DFT results

Compound, Space group, Case, Functional, Remark, Result
gas-phase dissociative ionization e⁻ + RuCpCl(CO)2 → RuCl(CO)2 + Cp⁺ + 2 e⁻, -, -, ωB97M-V//ωB97X-D3(BJ), not checked against measurements, thermochemical reaction threshold ΔE(0 K) 11.82 eV
"HfO₂, polar orthorhombic phase (Pca21)", -, "monodomain (001) film at a biaxial strain of -1%, Voigt axes set with 1 on the long axis and 3 on the polarization vector counted from the fluorite structure", r²SCAN+rVV10, -, electronic (clamped-ion) part of the piezoelectric coefficient e33 0.65 C/m²; internal-strain term of e33 -1.76 C/m²; frozen-ion elastic constant C33 464 GPa
β-silicon nitride, -, "Mg_{Si}–v_{N} center, charge 0, spin 1/2, on the N site with 3 Si at a mean 1.73 Å, about Cs symmetry, nucleus: N with 3 Si at 1.69 to 1.76 Å, 3.76 Å from the atom with the most spin, mean of 2 alike", hybrid DFT (HSE06), this charge is never the stable one, ¹⁴N principal hyperfine coupling constant (smallest in magnitude) 4.20 MHz; nitrogen-14 hyperfine interaction tensor eigenvalue with the middle absolute value 4.28 MHz; largest-magnitude principal component of the nitrogen-14 hyperfine interaction 9.32 MHz; core contribution to A_iso(¹⁴N) -1.45 MHz
surface step MoO₂Cl₂* + B* → MoO₂Cl* + BCl* on the (321) face of molybdenum, -, -, harmonic transition-state theory on rev-vdW-DF2, "this method missed its lab check on barriers; only an estimate, as no saddle converged", log10 of the forward rate constant in site⁻¹ s⁻¹ at 200 °C and unit coverages 0.8; log10 of the forward rate constant in site⁻¹ s⁻¹ at 300 °C and unit coverages 3.0; log10 of the forward rate constant in site⁻¹ s⁻¹ at 400 °C and unit coverages 4.6; base-10 logarithm of the per-site reverse rate constant in s⁻¹ at 300 °C and unit coverages 3.4
parallel-plate capacitor of wurtzite-type AlN(0001) with both Al(111) plates grounded, -, "thickness = 8 cation planes, misfit strain applied to the fcc Al electrodes, abrupt interfaces and a single domain assumed", RPBE on r²SCAN+rVV10 geometries, the same calculation in HSE06 missed its lab check; an electrode reconstructed, electron barrier Φe at the interface with negative bound polarization charge 1.92 eV; electron barrier Φe at the interface with positive bound polarization charge 2.00 eV; hole Schottky barrier height with polarization pointing away from the interface 2.42 eV; depth of the valence-band maximum below the electrode Fermi level (P toward the interface) 2.35 eV
Si dangling bond (backed by three O) with added Cl near the interface of SiO2 on Si0.75Ge0.25(110) strained to Si, -, at a depth of 4.3 Å in amorphous SiO₂ from interface 2, DFT (r2SCAN), one site in one model; shallow levels aren't counted; a lower structure may be missing, charge state stable throughout the band gap of Si₀.₇₅Ge₀.₂₅ 0.00 e
"slab model of the monoclinic HfO₂ (-111) surface (P21/c, free-standing, 6 cation layers)", -, "2×1 cell, bare, doped with 2 Al for Hf and 1 O vacancy per 87 Å² cell, dopants in the outermost cation layer", r²SCAN+rVV10, this method missed its lab check, solute segregation energy E_segr from the film's mid-thickness (negative for favourable segregation) -1.045 eV per Al
interstitial fluorine in amorphous indium gallium oxide (In:Ga = 1:2), -, "mean over 3 sites with 2 Ga around the defect's anion, Fermi level at the conduction band minimum, against ½F2", hybrid DFT (HSE06), a learned potential made the glass; not checked against measurements, E_f (q = -1) -3.04 eV
amorphous InGaZnO4, -, "Zn atom (bonded to 5 O at 1.96 to 2.30 Å), defect-free, quenched sample 3", r²SCAN with semicore states, such values missed their lab check; a learned potential made the glass, ⁶⁷Zn quadrupole coupling constant (C_Q) 26.8 MHz
amorphous SiO₂ surface bearing 4.1 OH groups per nm², -, "pivalic acid adsorbed, slab cell with a surface area of 1.45 nm²", transition-state theory on r²SCAN+rVV10, not checked against measurements; one patch of a glass that a learned potential made; the slab has a lower form, Arrhenius activation energy of molecular desorption at 250 °C 1.22 eV; log10(A_des / s⁻¹) for molecular desorption at 250 °C 18.7; log10(k_des/s⁻¹) for molecular desorption at 150 °C 4.1; log10(k_des/s⁻¹) for molecular desorption at 250 °C 6.9; log10(k_des/s⁻¹) for molecular desorption at 350 °C 8.8; log10(k_des/s⁻¹) for molecular desorption at 450 °C 10.1
pristine ruthenium (0001) substrate, -, "Cl atom (bonded to Al) of intact adsorbed AlCl3, coverage = 0.99/nm2", RPBE ΔSCF on r²SCAN+rVV10 geometries, "not checked against measurements; at best metastable, as a reacted form is lower", Cl 2p3/2 binding energy shift relative to Cl bonded to Al in gas-phase AlCl₃ (work function of the adsorbate-free surface added) -3.20 eV
the reaction HCOOH* → HCOO* + H* on W(110), -, -, r²SCAN+rVV10//rev-vdW-DF2, the same calculation in rev-vdW-DF2 missed its lab check, "ETS − EIS, with the adsorbed reactant as initial state 0.67 eV; transition-state energy referenced to the vapor-phase reactant -1.44 eV"
clean C54-TiSi₂(001), -, "Ga atom (in C2H6Ga; bonded to 2 C, and to 2 Si and 2 Ti of the surface) of reacted GaMe3 (split into C2H6Ga (on Si and Ti) and CH3 (on Si and Ti)), coverage = 0.64/nm2", RPBE ΔSCF on r²SCAN+rVV10 geometries, "not checked against measurements; the thin slab distorts; the surface is metastable, as it has a lower form; other products may be lower", "core-level Ga 2p3/2 binding-energy shift (relative to Ga bonded to 3 C in gaseous GaMe3, after adding the adsorbate-free surface's work function) -2.70 eV"
VSi₂ (vanadium disilicide), "P6₂22, hexagonal", Ni_{V} center, DFT-PBEsol, not checked against measurements, "ΔEf relative to the most stable Ni site (V-rich limit set by E_f = 0 for a native defect) 1.96 eV; ΔEf relative to the most stable Ni site (Si-rich limit set by E_f = 0 for a native defect) 0.00 eV; formation energy relative to the most stable Ni site, at the midpoint of the chemical potential range 0.00 eV"
diamond cubic Si, Fd-3m, "Te on Si's site, charge +1, spin 1/2, about Td symmetry, nucleus: Si with 3 Si at 2.34 Å and 1 Te at 2.65 Å, with the most spin, mean of 4 alike", hybrid DFT (HSE06), probably depends on the cell's size; sensitive to the k-mesh; the isotropic part lacks core polarization, ²⁹Si Fermi contact term -10.1 MHz; anisotropic part b of the silicon-29 hyperfine interaction (where A∥ = a + 2b) -9.43 MHz
zincblende Si₀.₅Ge₀.₅, -, "Bᵢ center, alloy with ordered site occupancy, spin-only moment 1 μ_B at charge state 0, 0 μ_B at charge state -1, higher-energy metastable configuration at charge state 0", HISS + one-dimensional multiphonon theory with HSE06 coupling, "one charge is never the lowest (negative U); from an extrapolated curve; such values missed their lab check badly, and real capture can be far faster", "electron-capture cross section of the 0 charge state at 300 K, direct multiphonon process 3.8e-15 cm²"
clean NiSi(010) slab (Miller indices referred to the Pnma cell with b shortest), -, "F atom (in F5Mo; bonded to Mo; one of 2 alike) of reacted MoF6 (split into F4Mo (on Ni and Si) and 2 × F (on Si)), coverage = 0.89/nm2", PBEsol ΔSCF on r²SCAN+rVV10 geometries, "its lab check passed, but had no case like this; the thin slab distorts; the surface is metastable, as it has a lower form; other products may be lower", F 1s XPS peak position on a Fermi-referenced binding-energy scale calibrated with one measured line 683.70 eV
bare TiN(100), -, "reaction SiH3(nBu) → C4H11Si* + H* (by C-H scission, with the H going to the surface's N; SiH3(nBu) = butylsilane), 1.16 nm² cell", rev-vdW-DF2//r²SCAN+rVV10, r2SCAN+rVV10 missed its lab check on barriers, "ETS − EIS, with the adsorbed state as initial state (IS) 1.48 eV; energy of the transition state with respect to the separated reactants 0.56 eV"
aqueous half-reaction [VOCl(OH)(H2O)3]⁺ + e⁻ ⇌ [VOCl(OH)(H2O)2] + H2O, -, -, PBE0-D3(BJ)/SMD//B3LYP-D4 with 12 explicit outer waters, the method's mean absolute error on like measurements is 0.19 V, standard-state reduction potential referenced to SHE 1.42 V
monoclinic zirconium dioxide, -, "Nᵢ center, charge +2, spin 1/2, about C1 symmetry, nucleus: O with 4 Zr at 2.10 to 2.27 Å, 2.46 Å from the atom with the most spin", hybrid DFT (HSE06), -, local p-channel spin population (PAW-sphere projection) 0.015 electrons
Fe3C-type Pd₃Si, -, "r2SCAN-relaxed structure, c < a < b", DFT-PBEsol, -, "(ρ₀λ)_a, constant mean free path 32.3 ×10⁻¹⁶ Ω m²; b-axis ρ₀λ figure of merit in the constant-mean-free-path approximation 26.9 ×10⁻¹⁶ Ω m²; c-axis ρ₀λ figure of merit in the constant-mean-free-path approximation 34.4 ×10⁻¹⁶ Ω m²; ρ0λ from the directionally averaged conductivity in the constant-mean-free-path approximation 30.9 ×10⁻¹⁶ Ω m²"
4H-silicon carbide, -, "P_{Si} center, 4H, Si(k) site, q = +1", hybrid DFT (HSE06), -, smallest eigenvalue of the on-site force-constant matrix of P 31.6 eV/Å²; intermediate principal on-site spring constant k_mid of phosphorus 32.2 eV/Å²; on-site force constant of P along the stiffest direction 32.2 eV/Å²
the gas-phase dissociation Zr(vinyl)(OMe)3 → Zr(vinyl)(OMe)2 + OCH3, -, -, ωB97M-V//ωB97X-D3(BJ), not checked against measurements, D_0 4.89 eV
gas-phase dissociative ionization e⁻ + GaMe2(NH3) → GaMe2 + NH3⁺ + 2 e⁻, -, -, CCSD(T)//ωB97X-D3(BJ), not checked against measurements, thermochemical reaction threshold ΔE(0 K) 10.72 eV
Ge (germanium), "Fd-3m, cubic", [100] compression with full transverse and shear relaxation, DFT (r2SCAN), -, strain energy at 0.8% compressive strain 0.4 meV atom⁻¹; strain energy at 2% compressive strain 2.9 meV atom⁻¹; strain energy at 4% compressive strain 11.5 meV atom⁻¹; strain energy at 6% compressive strain 25.6 meV atom⁻¹; strain energy at 8% compressive strain 44.8 meV atom⁻¹; strain energy at 10% compressive strain 68.3 meV atom⁻¹
the reaction Ta(N(CH3)2)2* + H* → Ta(N(CH3)2)* + HN(CH3)2* on Si-terminated TaSi2(10-12), -, -, optB88-vdW//rev-vdW-DF2, this method puts whole depositions too far uphill, energy of reaction with all species adsorbed separately 0.42 eV
amorphous Al₂O₃ surface bearing 7.2 OH groups per nm², -, "reaction [C2H3O2]* + Ru(tmm)(CO)3 → [C2H3O2]Ru(tmm)(CO)2* + CO (Ru(tmm)(CO)3 = tricarbonyl(trimethylenemethane)ruthenium) at a full inhibitor layer of acetic acid (bound by AcOH + OH* → C2H3O2* + H2O; 5.4 per nm²), less one molecule per cell,, slab cell with a surface area of 1.11 nm²", HSE06-D3(BJ)//r²SCAN+rVV10, not checked against measurements; an unconfirmed saddle; one patch of a glass that a learned potential made; the reference layer relaxed to a lower form; the slab has a lower form, "energy of the transition state with respect to the separated reactants 1.35 eV; ETS − EIS, with the adsorbed state as initial state (IS) 1.96 eV"
rutile TiO₂ codoped with 1 N_O and 1 F_O per 16 f.u., -, "lowest arrangement found, stress-free, space group Fmm2, the ideal rutile cell's axes a ≤ b", DFT-PBEsol, not checked against measurements; functionals disagree on how polar it is; undoped rutile TiO2 comes out much too soft; includes local shifts around the defects, mean polar off-centring of titanium along the a axis 0.032 Å; mean polar displacement Δ_Ti along b 0.032 Å; average polar displacement of Ti along c 0.000 Å
TiOsGe, "Ima2, orthorhombic", "r2SCAN-relaxed structure, c < a < b", DFT-PBEsol, -, "(ρ₀λ)_a, constant mean free path 28.0 ×10⁻¹⁶ Ω m²; b-axis ρ₀λ figure of merit in the constant-mean-free-path approximation 72.3 ×10⁻¹⁶ Ω m²; c-axis ρ₀λ figure of merit in the constant-mean-free-path approximation 63.7 ×10⁻¹⁶ Ω m²; ρ0λ from the directionally averaged conductivity in the constant-mean-free-path approximation 45.9 ×10⁻¹⁶ Ω m²"
2H-aluminum nitride, -, "Si_{Al}–Nᵢ center, lowest-energy configuration for each charge state", hybrid DFT (HSE06), not checked against measurements, "P_min (q = 0), lowest principal value of the elastic dipole tensor Pij (P > 0 for expansion) 3.6 eV; median of the three elastic dipole tensor eigenvalues for the defect with charge 0 (positive when the crystal tends to expand) 3.8 eV; highest principal component of the elastic dipole tensor, P_max (charge state 0, positive for expansion of the host) 20.8 eV"
O⁻ production by DEA to gas-phase OsO₃F₂ with OsO₂F₂ as the neutral fragment, -, -, B2GP-PLYP-D3(BJ)//ωB97X-D3(BJ), not checked against measurements, thermochemical reaction threshold ΔE(0 K) 2.60 eV
hydroxylated wurtzite ZnO(0001) (5.6 bridging OH/nm²), -, "Cl atom (in ClMoO2; bonded to Mo, and to Zn of the surface) of the adsorbed product of the step O-H* + MoO2Cl2 → O-MoO2Cl* + HCl, coverage = 0.92/nm2", PBEsol ΔSCF on r²SCAN+rVV10 geometries, not checked against measurements; the slab has an unscreened polarization field; the product may have lower forms, Cl 2p3/2 XPS chemical shift referenced to the Cl atom bonded to Mo in the free MoO₂Cl₂ molecule -4.78 eV